Task: estimate the rigid-ion Morse (force field) result for ordered Sn0.5Ge0.5O2 (P2_1/c) ((100) in-plane biaxial strain of +0.75%).
Answer: total energy per atom referenced to zero strain 1.657 meV atom⁻¹ and average in-plane stress (tensile positive) 3.309 GPa

Task: estimate the PET-OMat-S (machine-learned potential) result for Cs2SnI6 (Fm-3m) (uniaxially strained by +2% along [111], zero transverse strain).
Answer: total energy per atom referenced to zero strain 0.532 meV atom⁻¹ and tension-positive uniaxial stress 0.198 GPa

Q: What does PET-OMat-S (machine-learned potential) give for AgAu2 (Immm) ((001) in-plane biaxial strain of -3%)?
A: The total energy per atom referenced to zero strain is 11.88 meV atom⁻¹ and the average in-plane stress (tensile positive) is -3.441 GPa.

Task: estimate the CHGNet 0.3.0 (machine-learned potential) result for SnSi3O8 (P2/m) (+1.8% shear strain between [010] and [100]).
Answer: total energy per atom referenced to zero strain 1.204 meV atom⁻¹ and tangential stress 2.410 GPa

Task: estimate the PBE result for antiperovskite Ca3SbN (-1% axial strain in the [110] direction).
Answer: total energy per atom referenced to zero strain 0.860 meV atom⁻¹ and tension-positive uniaxial stress -1.196 GPa

Q: What does r2SCAN give for ordered AlAs0.5Sb0.5 (R3m) (-1% axial strain in the [11-20] direction)?
A: The total energy per atom referenced to zero strain is 0.821 meV atom⁻¹ and the tension-positive uniaxial stress is -1.002 GPa.

Q: What does EAM (force field) give for Co2PdNi3 (P3m1) (-3% biaxial strain in the (0001) plane)?
A: The total energy per atom referenced to zero strain is 25.34 meV atom⁻¹ and the average in-plane stress (tensile positive) is -12.42 GPa.

Q: What does MACE-MPA-0 (machine-learned potential) give for RhCo3 (Pmm2) (-3% axial strain in the [001] direction)?
A: The total energy per atom referenced to zero strain is 9.700 meV atom⁻¹ and the tension-positive uniaxial stress is -8.832 GPa.

Task: estimate the PBEsol result for Sc3InGaN5 (Cm) ((001) in-plane biaxial strain of +1.2%).
Answer: total energy per atom referenced to zero strain 3.518 meV atom⁻¹ and average in-plane stress (tensile positive) 4.275 GPa

Task: estimate the PET-MAD-S 1.6 (machine-learned potential) result for a sheet of HfSnS4 (+3% uniaxial strain along a shortest lattice vector).
Answer: total energy per atom referenced to zero strain 7.503 meV atom⁻¹ and σ_2D (uniaxial, tensile positive) 2.027 N/m

Task: estimate the TPSS result for Pb2SSe (P4/mmm) (+1% uniaxial strain along [001]).
Answer: total energy per atom referenced to zero strain 1.103 meV atom⁻¹ and tension-positive uniaxial stress 1.227 GPa

Task: estimate the PET-MAD-S 1.6 (machine-learned potential) result for hexagonal GaN ((11-20) in-plane biaxial strain of -1.5%).
Answer: total energy per atom referenced to zero strain 6.166 meV atom⁻¹ and average in-plane stress (tensile positive) -5.860 GPa

Task: estimate the EAM (force field) result for FeCoPtNi (Pmmm) (shear strain of +4.5% between the [010] and [100] directions).
Answer: total energy per atom referenced to zero strain 6.886 meV atom⁻¹ and tangential stress 4.213 GPa

Task: estimate the PBEsol result for rhombohedral BaTiO3 (uniaxially strained by -4.5% along [0001], zero transverse strain).
Answer: total energy per atom referenced to zero strain 23.88 meV atom⁻¹ and tension-positive uniaxial stress -14.13 GPa

Task: estimate the PET-MAD-S 1.6 (machine-learned potential) result for fluorite-type CoSi2 ((001) in-plane biaxial strain of +0.8%).
Answer: total energy per atom referenced to zero strain 0.542 meV atom⁻¹ and average in-plane stress (tensile positive) 1.184 GPa

Q: What does rigid-ion Morse (force field) give for Sr3ZrSn2O9 (Cmmm) (-2% biaxial strain in the (010) plane)?
A: The total energy per atom referenced to zero strain is 11.56 meV atom⁻¹ and the average in-plane stress (tensile positive) is -6.945 GPa.

Task: estimate the SevenNet-l3i5 (machine-learned potential) result for IrCu7 (P4/mmm) (+1.5% uniaxial strain along [110]).
Answer: total energy per atom referenced to zero strain 0.964 meV atom⁻¹ and tension-positive uniaxial stress 1.600 GPa

Task: estimate the PET-MAD-S 1.6 (machine-learned potential) result for YTlOSe (Pmm2) ((010) in-plane biaxial strain of -0.8%) (remark: doubtful: it relaxed to a cell whose proportions differ from the given one's by over 8%).
Answer: total energy per atom referenced to zero strain 0.442 meV atom⁻¹ and average in-plane stress (tensile positive) -0.361 GPa

Task: estimate the SevenNet-l3i5 (machine-learned potential) result for Ta2NbN3 (P-6) ((0001) in-plane biaxial strain of -1%).
Answer: total energy per atom referenced to zero strain 3.880 meV atom⁻¹ and average in-plane stress (tensile positive) -5.306 GPa

Q: What does PET-OMat-S (machine-learned potential) give for NbTi3O8 (C2/m) ((001) in-plane biaxial strain of -2%)?
A: The total energy per atom referenced to zero strain is 8.280 meV atom⁻¹ and the average in-plane stress (tensile positive) is -5.888 GPa.

Q: What does MACE-MPA-0 (machine-learned potential) give for HfRu2IrO8 (Pmmm) (+4.5% (100) biaxial strain, out-of-plane dimension fixed)?
A: The total energy per atom referenced to zero strain is 56.17 meV atom⁻¹ and the average in-plane stress (tensile positive) is 15.31 GPa.

Task: estimate the MACE-MPA-0 (machine-learned potential) result for MgZn2HgSe4 (Pmm2) ((001) in-plane biaxial strain of -1%).
Answer: total energy per atom referenced to zero strain 0.824 meV atom⁻¹ and average in-plane stress (tensile positive) -0.508 GPa

Q: What does EAM (force field) give for NiFe (R-3m) (-0.5% axial strain in the [0001] direction)?
A: The total energy per atom referenced to zero strain is 0.233 meV atom⁻¹ and the tension-positive uniaxial stress is -1.337 GPa.

Task: estimate the SevenNet-0+D3(BJ) (machine-learned potential) result for BiSb3SeTe5 (Cm) ((100) in-plane biaxial strain of -4.5%).
Answer: total energy per atom referenced to zero strain 21.21 meV atom⁻¹ and average in-plane stress (tensile positive) -2.447 GPa